DFT results

LaAuSb2 (P4/nmm) | MS2 | E_form -0.8 eV/atom
benitoite-type BaTiSi₃O₉ | r2SCAN | energy required to separate the solid into free neutral atoms 6.51 eV/atom
Co2MnGe (Fm-3m) | r²SCAN0 | atomic volume 13 Å^3/atom
full-Heusler Mn₂VAl | HSE06+D3 | atomic volume 14 Å^3/atom
chalcocyanite (copper sulfate) | HSE06+D3 (remark: in its own antiferromagnetic order) | net magnetization 0.0 Bohr magnetons per atom
kyawthuite (bismuth antimonate) (C2/c) | rev-vdW-DF2 | E_form -1.5 eV/atom
RhSb₃ (rhodium triantimonide) (Im3̄) | HSEsol | shear modulus of a randomly oriented polycrystal 66.5 GPa | polycrystalline elastic modulus E 166 GPa | ν_iso 0.250 | second-order elastic constant C11 220 GPa | second-order elastic constant C12 56.7 GPa | second-order elastic constant C13 56.7 GPa
half-Heusler niobium iron antimonide | OFR2 | second-order elastic constant C33 338 GPa | second-order elastic constant C44 71.6 GPa | second-order elastic constant C66 71.6 GPa
coulsonite (FeV₂O₄) | HSEsol | net magnetization 1.1 Bohr magnetons per atom [expt.: saturation moment per atom 0.279 μB (spinel)]
BaNiF₄ (barium nickel fluoride) (Cmc2₁) | r²SCANh (remark: in its own antiferromagnetic order) | net magnetization 0.0 Bohr magnetons per atom
GdC₂ (gadolinium dicarbide) (I4/mmm) | BLYP | atomic volume 15 Å^3/atom
Bi₂ZnB₂O₇ (bismuth zinc oxyborate) (Pba2) | BLYP | static dielectric constant ε0 24 [expt.: static permittivity 18.3 (orthorhombic, single crystal, 298 K, component eps33, constant stress)]